According to TASK, a Ge dangling bond (O_3≡Ge•) near the nitrided GeO₂/Ge(001) interface (within non-crystalline GeO₂, 5.1 Å from interface no. 1) (remark: one site in one model; one charge is only metastable; the defect moves or rebonds away from this site; the same calculation in HSE06 missed its lab check) has a transition level above valence band of Ge (+1/0) of -0.07 eV.
At the HSE06 level, dangling bond on a germanium atom with two Ge and one O nearest neighbors, in the vicinity of the SiO₂/Ge(001) interface (0.6 Å on the germanium side of interface no. 1) (remark: one site in one model; this method failed its lab check on Si and SiC) shows a transition level above valence band of Ge (+1/-1) of 0.08 eV.
At the HISS level, N_Ge at a Ge dangling-bond site backed by three Ge atoms near the Ge(001)/Al₂O₃ interface (0.5 Å above the lower Ge(001)/Al₂O₃ interface, in the Ge, interface 2) (remark: one site in one model; one charge is only metastable; the same calculation in HSE06 missed its lab check) shows a transition level above valence band of Ge (-1/-2) of 0.98 eV.